{"compound": "Ti6Co8Be15", "space_group": "Fm-3m", "system": "(211) surface", "method": "r2SCAN", "specific surface energy [J m⁻²]": 2.6}
{"compound": "Mg2ZrN2", "space_group": "P-3m1", "system": "(0001) surface", "method": "r2SCAN+rVV10", "specific surface energy [J m⁻²]": 1.1}
{"compound": "Lu2BeSiO6", "space_group": "#14", "method": "HSE06", "calculated minimum direct energy gap [eV]": 8.06}
{"compound": "HfW8Al", "space_group": "#12", "method": "r2SCAN", "rigidity modulus [GPa]": 114, "Young's modulus [GPa]": 298}
{"compound": "TiGeO4", "space_group": "#63", "method": "r2SCAN", "volume [Å^3/atom]": 12}
{"compound": "SrPd7ClF15", "space_group": "#146", "method": "r2SCAN", "incompressibility [GPa]": 99}
{"compound": "Lu2Si2O7", "space_group": "P21/c", "method": "r2SCAN", "formation energy [eV per atom]": -3.5}
{"compound": "NiGeO4", "space_group": "#62", "method": "HSE06", "calculated band gap E_g [eV]": 2.3}